rVV10 predicts that La2OS2 (P4/nmm) (remark: doubtful: the cell is unstable against strain in DFT) has a c11 of 126.3 GPa, a c12 of 45.73 GPa, a c13 of 39.90 GPa, a c33 of 92.76 GPa and a c44 of -6.59 GPa.
PET-OMAD-S (machine-learned potential) predicts that Pb2C (#225) has a c11 of 101.0 GPa, a c12 of 42.69 GPa and a c44 of -17.73 GPa.
PET-OMat-S (machine-learned potential) gives Nb3Pb2 (#127) a c11 of -602.2 GPa, a c12 of 885.3 GPa, a c13 of 99.91 GPa, a c33 of 154.9 GPa and a c44 of 75.87 GPa.
MEAM (force field) gives Mn3FeNi2 (#123) a c11 of 117.8 GPa, a c12 of 194.9 GPa, a c13 of 140.8 GPa, a c33 of 193.5 GPa and a c44 of 94.70 GPa.
SevenNet-l3i5 (machine-learned potential) predicts that NpRu2Ge2 (#139) has a c11 of 114.9 GPa, a c12 of 189.6 GPa, a c13 of 90.07 GPa, a c33 of 184.9 GPa and a c44 of 6.78 GPa.
PBEsol predicts that Ni (Im-3m) (remark: doubtful: the cell is unstable against strain in DFT) has a c11 of 168.0 GPa, a c12 of 244.7 GPa and a c44 of 172.7 GPa.
PBEsol predicts that MoAl2 (#139) (cell parameters taken from CoAl2) (remark: doubtful: differences from other cells or methods may come from unequal k-meshes, smearings or other settings) has a c11 of 236.5 GPa, a c12 of 391.9 GPa, a c13 of 255.5 GPa, a c33 of 403.1 GPa and a c44 of 148.5 GPa.
PET-MAD-S 1.6 (machine-learned potential) gives Pb2Hg2SeTe3 (R-3m) a c11 of 53.35 GPa, a c12 of 44.35 GPa, a c13 of 35.75 GPa, a c33 of 66.11 GPa and a c44 of 6.14 GPa.